Computed values

We ran PBEsol, fully quasi-harmonic on Y2CH2 (P-3m1) and found that its mean linear thermal expansion at 300 K in the full quasi-harmonic approximation by PBEsol is 8.2 10⁻⁶/K.
When NbB2 (P63/mmc) is calculated with PBEsol, fully quasi-harmonic, the mean linear thermal expansion at 300 K in the full quasi-harmonic approximation by PBEsol is 6.1 10⁻⁶/K. As measured, NbB2 (P6/mmm) has a linear thermal expansion coefficient of 8 10⁻⁶/K.
We ran PBEsol, fully quasi-harmonic on PrPaB4C4 (No. 83) and found that its mean linear thermal expansion at 300 K in the full quasi-harmonic approximation by PBEsol is 5.0 10⁻⁶/K.
When Zr6FeAl2 (No. 189) is calculated with PBEsol, fully quasi-harmonic, the mean linear thermal expansion at 300 K in the full quasi-harmonic approximation by PBEsol is 8.6 10⁻⁶/K.
We ran PBEsol, fully quasi-harmonic on CrB-type niobium monoboride (No. 63) and found that its mean linear thermal expansion at 300 K in the full quasi-harmonic approximation by PBEsol is 5.0 10⁻⁶/K. When it is measured, the linear thermal expansion coefficient is 12.9 10⁻⁶/K (δ, CrB type).
When TmMgZn2 (Fm-3m) is calculated with PBEsol, the mean linear thermal expansion at 300 K in the full quasi-harmonic approximation by PBEsol is 16.9 10⁻⁶/K, the share of the other modes' expansion at 300 K that stiffening modes cancel, by PBEsol is 0.0 % and the mismatch with 21 × 10⁻⁶/K of the mean linear thermal expansion at 300 K by PBEsol is 5.3 10⁻⁶/K.
When BaB2C6 (No. 42) is calculated with PBEsol, the mean linear thermal expansion at 300 K in the full quasi-harmonic approximation by PBEsol is 2.8 10⁻⁶/K, the share of the other modes' expansion at 300 K that stiffening modes cancel, by PBEsol is 32 % and the thermal pressure coefficient from 300 to 1000 K by PBEsol is 1.15 MPa/K.
We ran PBEsol on Mg5Rh6As6 (No. 229) and found that its mean linear thermal expansion at 300 K in the full quasi-harmonic approximation by PBEsol is 11.7 10⁻⁶/K and its share of the other modes' expansion at 300 K that stiffening modes cancel, by PBEsol is 0.0 %.
We ran PBEsol on Nb5B3C (No. 63) and found that its mean linear thermal expansion at 300 K in the full quasi-harmonic approximation by PBEsol is 5.0 10⁻⁶/K and its share of the other modes' expansion at 300 K that stiffening modes cancel, by PBEsol is 0.0 %.
We ran PBEsol, fully quasi-harmonic on wurtzite beryllium oxide (No. 186) and found that its mean linear thermal expansion at 300 K in the full quasi-harmonic approximation by PBEsol is 4.9 10⁻⁶/K. Measurements on it find a linear thermal expansion coefficient of 8 10⁻⁶/K (zincite (ZnO) type, 298 to 573 K).
We ran PBEsol on LaTh3 (Pm-3m) and found that its mean linear thermal expansion at 300 K in the full quasi-harmonic approximation by PBEsol is 14.2 10⁻⁶/K and its share of the other modes' expansion at 300 K that stiffening modes cancel, by PBEsol is 0.0 %.
We ran PBEsol, fully quasi-harmonic on TbOsPO (P4/nmm) and found that its mean linear thermal expansion at 300 K in the full quasi-harmonic approximation by PBEsol is 7.3 10⁻⁶/K.